## HfO2 in Pca21, La on Hf's site next to interstitial H, charge +1, spin 1/2, about C1 symmetry, nucleus: H with 1 O at 0.97 Å, 2 Hf at 2.40 to 2.43 Å and 1 La at 2.87 Å, part of the defect, 3.94 Å from the atom with the most spin
DD-PBE0 on HSE06 geometries results
remark: a lower, rearranged state exists; the electron may be partly the host's own
isotropic component of the ¹H hyperfine tensor: -0.23 MHz
T(¹H) (A∥ = A$_{iso}$ + 2T): 0.87 MHz
site spin magnetisation (Voronoi-cell integration): 0.000 electrons

## zinc-blende carborundum, H-B pair ($\mathrm{H_{i}}$–$\mathrm{B_{C}}$), 3C polytype, charge +1, spin 1/2, about C2v symmetry, nucleus: H with 1 B at 1.18 Å and 2 Si at 1.72 Å, part of the defect, 1.18 Å from the atom with the most spin
PBEsol on HSE06 geometries results
remark: probably depends on the cell's size
isotropic component of the ¹H hyperfine tensor: -5.92 MHz
T(¹H) (A∥ = A$_{iso}$ + 2T): -2.79 MHz
site spin magnetisation (Voronoi-cell integration): 0.007 electrons

## hexagonal lanthanum sesquioxide in P$\bar{3}$m1, H-Sr pair ($\mathrm{H_{i}}$–$\mathrm{Sr_{La}}$), charge -1, spin 1/2, about Cs symmetry, nucleus: H with 6 O at 2.46 to 2.53 Å, 5 La at 2.70 to 2.79 Å and 1 Sr at 2.71 Å, part of the defect and with the most spin
DD-PBE0 on HSE06 geometries results
remark: this charge is never the stable one
isotropic component of the ¹H hyperfine tensor: 1145 MHz
T(¹H) (A∥ = A$_{iso}$ + 2T): 2.34 MHz
site spin magnetisation (Voronoi-cell integration): 0.649 electrons